DFT results

We ran r²SCAN on Cs2ThN6O18 [P2_1/c] and found that its occupation n_5p per Cs atom is 6.0, its normalized first moment of the occupied Cs 5p projected density of states about the VBM is -5.22 eV, its occupation n_6d per Th atom is 1.4, its normalized first moment of the occupied Th 6d projected density of states about the VBM is -4.09 eV, its occupation n_5f per Th atom is 0.6 and its normalized first moment of the occupied Th 5f projected density of states about the VBM is -1.92 eV. We ran r²SCAN on Pd4MnLa2Ge3 [P-4m2] and found that its shear modulus of elasticity is 31.3 GPa, its elastic modulus is 86.0 GPa, its Poisson's ratio ν is 0.37, its mass density is 8.29 g/cm^3, its bulk modulus is 111 GPa and its universal elastic anisotropy index is 1.2. When Co4Ho5Si14 [P2_1/c] is calculated with r²SCAN, the ρλ figure of merit along the worst transport axis is 126 ×10⁻¹⁶ Ω m² and the transport spin polarization is 19 %. When KBiCrCl6 [C2/c] is calculated with r2SCAN+U+rVV10, the first-neighbor distance r(Cr–Cl) is 2.41 Å, the first-neighbor distance r(Bi–Cl) is 2.63 Å and the first-neighbor distance r(K–Cl) is 3.06 Å.